* ReH + O channel of gas-phase Re(O)H dissociation: ωB97M-V//ωB97X-D3(BJ) (remark: not checked against measurements; includes a large, rough spin-orbit shift; a ground state's spin is unsure) D_0 6.20 eV
* AlCl₂(OH₂) + Cl channel of gas-phase AlCl₃(OH₂) dissociation: r2SCAN-D4//ωB97X-D3(BJ) (remark: not checked against measurements) D_0 5.14 eV
* gas-phase dissociation Co(acac)3 → Co(acac)2 + acac, acac: acetylacetonato: PBE0-D3(BJ)//ωB97X-D3(BJ) (remark: not checked against measurements) D_0 1.57 eV
* gas-phase dissociation Si(iPr)Cl2 → SiCl2 + iPr: B2GP-PLYP-D3(BJ)//ωB97X-D3(BJ) (remark: not checked against measurements) D_0 1.79 eV
* gas-phase dissociation TeH(vinyl) → Te(vinyl) + H: PBE0-D3(BJ)//ωB97X-D3(BJ) (remark: not checked against measurements) D_0 2.58 eV
* gas-phase dissociation InMe(OSiMe3) → In(OSiMe3) + CH3: r2SCAN-D4//ωB97X-D3(BJ) (remark: not checked against measurements) D_0 0.54 eV
* GaH(PH₃) + H channel of gas-phase GaH₂(PH₃) dissociation: CCSD(T)//ωB97X-D3(BJ) (remark: not checked against measurements) D_0 1.91 eV
* gas-phase dissociation EtC≡CEt → CH3CH2CC + C2H5, parent molecule: 3-hexyne: CCSD(T)//ωB97X-D3(BJ) (remark: not checked against measurements) D_0 5.29 eV
* Zr(O)H + H channel of gas-phase Zr(O)H₂ dissociation: B2GP-PLYP-D3(BJ)//ωB97X-D3(BJ) (remark: not checked against measurements) D_0 2.88 eV
* gas-phase dissociation Sn(iPr) → Sn + iPr: ωB97M-V//ωB97X-D3(BJ) (remark: not checked against measurements; an atom's spin-orbit lowering may be too small) D_0 1.84 eV
* the gas-phase dissociation 4-MeOC6H4NH2 → C7H7O (SMILES COc1cc[c]cc1) + NH2, parent molecule: 4-methoxyaniline: ωB97M-V//ωB97X-D3(BJ) (remark: not checked against measurements) D_0 4.48 eV
* gas-phase dissociation GeH2(vinyl) → GeH(vinyl) + H: CCSD(T)//ωB97X-D3(BJ) (remark: not checked against measurements) D_0 2.33 eV
* gas-phase dissociation tBuOH → CH3C(CH2)(CH3)OH + H, parent molecule: tert-butanol: PBE0-D3(BJ)//ωB97X-D3(BJ) (remark: not checked against measurements) D_0 4.19 eV
* gas-phase dissociation Ga(tBu) → Ga + tBu: r2SCAN-D4//ωB97X-D3(BJ) (remark: not checked against measurements) D_0 1.92 eV
* the gas-phase dissociation Al(O)H → AlH + O: B2GP-PLYP-D3(BJ)//ωB97X-D3(BJ) (remark: not checked against measurements) D_0 5.27 eV
* vapor-phase dissociation of [TaF₅]2 to two TaF₅ molecules: ωB97M-V//ωB97X-D3(BJ) (remark: not checked against measurements) D_0 1.21 eV